## Si–O bond cleavage in Si(OSiH3)2F-OSiH3 (SiO2 cluster model) by HF with H3PO4 in aqueous solution, 3 further explicit waters, etchant at 1 mol/L, its parts already together, associative path
ωB97M-V/SMD//B3LYP-D4 results
remark: this method missed its lab check
product complex (PC) electronic energy relative to infinitely separated reactants: -36.5 kJ mol⁻¹

## gaseous WF2(NH2)⁻, triplet, anion of: amidodifluorotungsten
B2GP-PLYP-D3(BJ)//ωB97X-D3(BJ) results
remark: the singlet is spin-contaminated, so the true gap may differ much; spin-contaminated
singlet–triplet electronic energy gap (ES − ET): 0.20 eV

## the Σ67 (337)[1-10] symmetric tilt grain boundary in fcc Al
RPBE results
remark: not checked against measurements; a lower structure may exist; the work of separation may be too high; may depend on the cell's size
work of separation (W_sep): 1.40 J m-2

## an intermediate of the gas-phase ligand exchange Rh(cod)Cp + Al(CH3)3 → Rh(CH3)(cod) + Al(CH3)2Cp, singlet, with both the old and the new bonds; cod: 1,5-cyclooctadiene
ωB97X-D3(BJ) results
entropy minus the summed entropies of the isolated reactants, all at 1 bar and 298 K: -206.7 J/(mol K)
Rh–Al bond length (additional bond between the reactants): 2.66 Å
Mayer bond order of the extra rhodium–aluminum bond connecting the two reactant fragments: 0.23
Hirshfeld charge of the first reactant fragment: 0.19 e

## amorphous In-Ga-Zn oxide (In:Ga:Zn = 1:2:1), O atom (bonded to 1 In and 2 Ga; 3.86 Å from the defect) at interstitial H (charge +1; as a hydroxyl; nearest metals In at 2.7 Å, Ga at 2.9 Å, In at 2.9 Å, Ga at 3.2 Å and Ga at 3.3 Å)
r²SCAN results
remark: such values missed their lab check; a learned potential made the glass; includes a lasting rearrangement of the glass
¹⁷O quadrupolar coupling constant C_Q: 4.94 MHz
EFG asymmetry parameter η: 0.40

## otherwise clean GaAs(001) with the β2(2×4) reconstruction, reaction AsH2* + H* → AsH* + H2(g) (elimination from an adsorbed fragment; the group's H leaves with the other site's H) at a threefold atom at the trench's edge and the dimer atom that it bears (Ga-AsH2 and As-H), 2.55 nm² cell
RPBE//r²SCAN+rVV10 results
remark: not checked against measurements; the path's product lies well above the lowest
reverse activation energy from the adsorbed products: 0.15 eV

## anatase-phase TiO2 in which hafnium replaces 1 of the titanium atoms in 8 formula units, (101) film at +2% biaxial strain, space group P1, the ideal anatase cell's axes
LDA results
remark: not checked against measurements; includes local shifts around the defects
average polar displacement of Ti along a: 0.006 Å
average polar displacement of Ti along b: 0.003 Å
c component of the average Ti polar displacement: 0.002 Å

## the gas-phase dissociative electron attachment e⁻ + c-C4HF7 → C4HF6 (SMILES F[C]1C(F)C(F)(F)C1(F)F) + F⁻, parent molecule: heptafluorocyclobutane
B2GP-PLYP-D3(BJ)//ωB97X-D3(BJ) results
remark: not checked against measurements
0 K thermochemical threshold energy: 1.47 eV

## gaseous TeMe(NHMe), name: methyl(methylamido)tellurium
ωB97M-V//ωB97X-D3(BJ) results
remark: not checked against measurements; the ion is at best metastable
adiabatic electron affinity (EA_a): -0.02 eV

## MgO (Fm-3m), vacancy on Mg's site, charge -2, no free-carrier scattering, 1e20 defects/cm³, 300 K, relaxation-time approximation
HSE06 (partly with r²SCAN force constants) + T-matrix and Boltzmann transport results
remark: the same calculation in r2SCAN missed its lab check on dopants that give free carriers; the defect's scattering is probably a little low; the change in the bonds probably reaches beyond the atoms calculated; a lower structure may have been missed; this charge state may not be the stable one
50% accumulation frequency of the lattice thermal conductivity: 5.5 THz
phonon MFP Λ at κ_cum/κL = 50%: 34 nm

## Cu impurity at the Σ5 (310)[001] symmetric tilt grain boundary in face-centered cubic Ir, one solute atom per 0.94 nm²
r²SCAN results
remark: not checked against measurements
ΔE_seg,FS from substitutional bulk Ir, minimum-energy site on either fracture surface, negative if bound: -1.19 eV

## SiMe4 adsorbed on hydroxylated hexagonal La2O3(0001), with 10.0 OH per nm², coverage 0.83 per nm², intact
HSE06-D3//r²SCAN+rVV10 results
remark: not checked against measurements; one of several forms of this termination; the surface is metastable, as it has a lower form
E_slab+ads − E_slab − E_ads,free: -0.67 eV

## AlRe2 (I4/mmm), Re on Al's site paired with one Al vacancy
PBEsol + transition-state theory with r²SCAN vibrations results
remark: the same calculation in r2SCAN missed its lab check on diffusion in compounds; an unusually large prefactor, for which the harmonic approximation is untested
log10 of the defect diffusion coefficient along the c axis in cm²/s at 300 °C: -39.1

## B2 CdAg
r²SCAN + SOC results
remark: not checked against measurements; the lattice has imaginary phonons at 295 K in one or more functionals
combined area of the spin-up and spin-down Fermi surfaces: 33.6 Å⁻²
⟨vF⟩: 16.0 ×10⁵ m/s
DOS at EF: 0.247 states/(eV atom)

## dissociative ionization of gaseous SbFCl into SbCl + F⁺ + 2 e⁻ by electron impact
r²SCAN-D4//ωB97X-D3(BJ) results
remark: not checked against measurements
0 K thermochemical threshold energy: 21.91 eV

## process SiF3(NiPr2)(g) + e⁻ → SiF3(g) + NiPr2⁺(g, rearranged) + 2e⁻
PBE0-D3(BJ)//ωB97X-D3(BJ) results
remark: not checked against measurements
0 K thermochemical threshold energy: 9.46 eV

## TS2 of aqueous Si-N scission by NH2O⁻ (silicon nitride modeled as the cluster SiF3-N(SiH3)2), 3 further explicit waters, etchant at 1 mol/L, associative path; at this point: Si-O forms and H transfer
B3LYP-D4/C-PCM results
Si(central)–N(leaving) bond length: 1.738 Å
abs(ν_imag): 77 1/cm
length of the forming Si–O bond: 2.923 Å
attack angle relative to the bond to the leaving group: 176 °

## gas-phase reaction SbCl2(NEt2) → SbCl2 + NEt2
ωB97M-V//PBE0-D3(BJ) results
remark: not checked against measurements
bond dissociation energy at 298 K (as an enthalpy): 228.6 kJ mol⁻¹
Gibbs free energy of reaction at 298 K and 1 bar: 175 kJ mol⁻¹
Gibbs free energy of reaction at 500 K and 1 bar: 137 kJ mol⁻¹
Gibbs free energy of reaction at 700 K and 1 bar: 100 kJ mol⁻¹

## single lead adatom on suspended monolayer InSe without defects, at the transition state for passing through
r²SCAN+rVV10 results
energy required to deform the sheet: 2.91 eV

## reaction Ti(cyclo[CCHCHCHCH])* → Ti* + cyclo[CCHCHCHCH]* on Si-terminated TiSi(210) (axes b < c < a)
r²SCAN+rVV10//rev-vdW-DF2 results
remark: the same calculation in rev-vdW-DF2 missed its lab check
activation energy (Ea) relative to the adsorbed reactant state: 1.60 eV

## reaction NiCp(NO)* → Ni(NO)* + (Cp)* on Ni-terminated δ-Ni2Si(100) (axes b < a < c)
r²SCAN+rVV10//rev-vdW-DF2 results
remark: the same calculation in rev-vdW-DF2 missed its lab check
activation energy (Ea) relative to the adsorbed reactant state: 1.20 eV
transition-state energy relative to the gas-phase reactant: -2.07 eV

## elemental silicon (Fd-3m), interstitial N at the 90° Shockley partial, Burgers vector 1/6⟨112⟩, line along ⟨110⟩, glide plane (111), core structure: glide set, with the single-period reconstruction, one defect per 15.4 Å of line
r²SCAN results
dNN(N) at the dislocation core, q = 0: 1.76 Å
net atomic charge of N at the dislocation core from Löwdin population analysis, charge state 0: -0.92 e
separation between the most favourable binding site and the centre of the dislocation core in charge state 0: 0.6 Å
excess Voronoi volume of its most stable site in the clean dislocation core, for charge state 0: -0.4 %

## gallium zinc oxide (amorphous, 5 Ga per 1 Zn), O atom (bonded to 3 Ga; 3.95 Å from the defect) at an O vacancy (charge 0; the missing O was bonded to 2 Ga and 2 Zn; nearest metals Zn at 1.6 Å, Ga at 1.6 Å, Zn at 2.2 Å, Ga at 2.3 Å and Ga at 3.2 Å)
r²SCAN results
remark: not checked against measurements; a learned potential made the glass; with the core hole its sign may differ
initial-state oxygen 1s core-electron binding energy minus its mean value in the film without defects: -0.02 eV
initial-state chemical shift of the O 1s XPS binding energy from the same atom's defect-free value: 0.07 eV

## CH3N(C)CH2* → CH3N(C)CH* + H* on Ru(0001)
RPBE//rev-vdW-DF2 results
remark: not checked against measurements
reaction energy with each species adsorbed separately: 0.07 eV

## pseudomorphic Al0.25Ga0.75N on GaN(0001), Ga atom (bonded to 4 N at 1.95 to 1.96 Å; 1.0 Å into the GaN from the interface at the Ga face (0001) of GaN) in a stack
HSE results
remark: one small model of the interface; the alloy is an ordered stand-in
gallium partial atomic charge (IAO scheme, ground state): 0.85 e

## gas-phase oxidative addition Ru(PhEt) + H2O → RuH(PhEt)(OH), PhEt: ethylbenzene
r²SCAN-D4//ωB97X-D3(BJ) (ωB97X-V for some structures) results
remark: the same calculation in ωB97M-V missed its lab check on transition metals' reaction enthalpies
ΔrH(298 K): -190.7 kJ mol⁻¹

## the reaction Hf(N(CH3)2)* + H* → Hf* + HN(CH3)2* on Si-terminated HfSi(210) (axes b < c < a)
optB88-vdW//rev-vdW-DF2 results
remark: the same calculation in rev-vdW-DF2 missed its lab check; a lower minimum lies just before the saddle; only an estimate, as no saddle converged
ΔE‡ from the separately adsorbed reactants: 1.30 eV

## atomic Cl adsorbed on hydroxylated monoclinic HfO2(001), with 7.6 bridging OH per nm², coverage 0.95 per nm²
HSE06-D3//r²SCAN+rVV10 results
remark: not checked against measurements
E_slab+ads − E_slab − E_ads,free: -1.23 eV
adsorption energy E_ads, with ½ E(Cl2) as the adsorbate reference: 0.09 eV

## Al(CH3)2Cl(a) → Al(CH3)Cl(a) + CH3(a), CoAl(110), Al/Co termination
RPBE//rev-vdW-DF2 results
remark: it probably has a faster way to split
activation energy (Ea) relative to the adsorbed reactant state: 0.33 eV
transition-state energy relative to the gas-phase reactant: -0.20 eV

## TiN(111) covered by 2/3 ML O + 1/3 ML OH, both on the N sites that continue the bulk lattice, C atom (bonded to 3 H and C; one of 3 alike) of intact adsorbed AlEt3, coverage 1.08 per nm²
r²SCAN ΔSCF on r²SCAN+rVV10 geometries results
remark: not checked against measurements; an idealized termination; the hole is probably overscreened in this small cell
core-level C 1s binding-energy shift (relative to C bonded to 3 H and C in gaseous AlEt3, after adding the adsorbate-free surface's work function): -2.30 eV
final-state (screening) part of the C 1s shift (relative to C bonded to 3 H and C in gaseous AlEt3, after adding the adsorbate-free surface's work function): -1.33 eV

## Cl/NiAl(110) with 13.0 Cl atoms nm⁻² adsorbed on the originally clean surface, 0.92 nm² cell
RPBE//r²SCAN+rVV10 results
remark: a rebuilt layer, which a real surface needn't reach; r2SCAN+rVV10 missed its lab check on level shifts
WF: 6.04 eV
work function shift with respect to the unmodified surface: 1.42 eV

## aqueous-phase rupture of the Si–O linkage by H3PO4 in Si(OH)3-OAs(OH)2 (a cluster mimicking oxide doped with arsenic), 3 further explicit waters, etchant at 1 mol/L, associative path
ωB97M-V/SMD//B3LYP-D4 results
remark: this method missed its lab check; the change with temperature is unreliable
largest free energy barrier at 80 °C measured from the reactants or any preceding minimum: 76.2 kJ mol⁻¹
log10 of the Eyring rate constant per bond (s⁻¹) at 80 °C and 1 M etchant: 1.6
largest free energy barrier at 160 °C measured from the reactants or any preceding minimum: 94.8 kJ mol⁻¹
log10 of the Eyring rate constant per bond (s⁻¹) at 160 °C and 1 M etchant: 1.5